{"formula": "tantalum(III) nitride", "sg": "P-6m2, #187", "case": "free-standing (0001) slab, 0.72 nm thick,, conduction along [1-100] at 300 K, ordered array of 6.7 oxygen adatoms per nm² on the upper face of 5 atomic layers ending in tantalum on both sides", "xc": "PBEsol + non-self-consistent spin-orbit coupling on rescaled r2SCAN geometries", "remark": "not checked against measurements; a slightly lower magnetic state may exist", "width-normalized ballistic conductance [G₀/nm]": 7.05, "ballistic electrical conductance divided by cross-section area [×10¹⁵ S/m²]": 0.761, "ballistic conductance per unit area relative to bulk": 40.2, "σ/σ_bulk in the constant relaxation time approximation with τ = τ_bulk": 39.2}
{"formula": "a free-standing (001) film of 6 cation layers cut from polar orthorhombic (Pca21) HfO2", "case": "polar axis c, 1×2 cell, with 2 × (OH⁻ added on the positive face and H⁺ added on the negative face), doped with 1 Be for Hf and 1 O vacancy per 52 Å² cell, dopants in the outermost cation layer at the polarization's positive face", "xc": "r2SCAN+rVV10", "remark": "not checked against measurements; includes a lasting rearrangement of the host; sensitive to the arrangement of H; the k-mesh can miss a band edge", "ionisation potential at the positive polar surface [eV]": 6.86, "ionization energy of the negative polar surface [eV]": 5.56, "electron affinity E_vac − EC on the side with positive bound polarization charge [eV]": 2.94, "electron affinity E_vac − EC on the side with negative bound polarization charge [eV]": 1.64, "computed electronic band gap (counting any surface states) [eV]": 3.92}
{"formula": "α-quartz SiO2(0001) with a geminal silanol surface concentration of 9.7 × 10¹⁴ cm⁻²", "case": "N atom (in a molecule with no bond to the surface; bonded to 2 H and 2 C; donating 2 H bonds to O) of intact adsorbed HNMe2, coverage = 0.70/nm2", "xc": "PBEsol ΔSCF on r2SCAN+rVV10 geometries", "remark": "its lab check passed, but had no case like this", "N 1s XPS binding energy referred to the vacuum level of the surface before adsorption and calibrated to a single measured peak [eV]": 406.75}
{"formula": "Al on Ga's site with added H near the interface of amorphous SiO2 on amorphous InGaZnO4 (model 2)", "case": "4.1 Å into the amorphous InGaZnO4 from interface 1", "xc": "r²SCAN", "remark": "one site in one model; not checked against measurements", "E_bind (> 0 if bound) relative to interstitial H 5.0 Å into amorphous InGaZnO4, EF at VBM (a-InGaZnO4) [eV]": 0.22, "binding energy (positive if bound) relative to interstitial H 5.0 Å into the amorphous InGaZnO4, Fermi level at mid-gap of amorphous InGaZnO4 [eV]": 0.22, "binding energy (positive if bound) relative to interstitial H 5.0 Å into the amorphous InGaZnO4, Fermi level at the CBM of amorphous InGaZnO4 [eV]": 0.22}
{"formula": "lanthanum tritelluride", "sg": "Cmcm, #63", "case": "r2SCAN-relaxed structure, a < c < b", "xc": "r²SCAN", "remark": "without dispersion, so weakly bound layers or chains may lie too far apart", "(ρ₀λ)_a, constant mean free path [×10⁻¹⁶ Ω m²]": 14.8, "product of bulk resistivity and electron mean free path for current along b, with constant mean free path [×10⁻¹⁶ Ω m²]": 3330, "ρλ along the c axis at constant λ [×10⁻¹⁶ Ω m²]": 14.8, "resistivity-mean free path product ρλ in the constant-λ approximation (from the orientationally averaged conductivity) [×10⁻¹⁶ Ω m²]": 22.2}
{"formula": "gaseous TeO2Br2⁻", "case": "doublet, anion of: dibromodioxotellurium", "xc": "ωB97X-D3(BJ)", "net Hirshfeld charge on the Te atom [e]": 0.58, "partial charge per O atom (Hirshfeld) [e]": -0.46, "partial charge per Br atom (Hirshfeld) [e]": -0.33, "spin population (Hirshfeld) of the tellurium atom": 0.21, "Hirshfeld spin density on each oxygen atom": 0.13, "Hirshfeld spin density on each bromine atom": 0.26}
{"formula": "reaction Ru(CH2CHCHCH2)(PhEt)* → Ru(CH2CHCHCH2)* + PhEt* on Ru(0001)", "case": "PhEt: ethylbenzene", "xc": "rev-vdW-DF2", "length of the breaking Ru-C bond in the transition state [Å]": 2.66, "magnitude of the TS imaginary frequency with the slab atoms held fixed [1/cm]": 80, "net atomic Bader charges summed over the adsorbate in the transition state [e]": -0.32, "ZPE correction to Ea,fwd [eV]": -0.01}
{"formula": "reaction Rh(CH2CHCHCH2)(Cp)* → Rh(Cp)* + CH2CHCHCH2* on Rh(211)", "xc": "optB88-vdW//rev-vdW-DF2", "remark": "this method puts whole depositions too far uphill", "surface reaction energy ΔE, each adsorbate in its own cell [eV]": -1.37}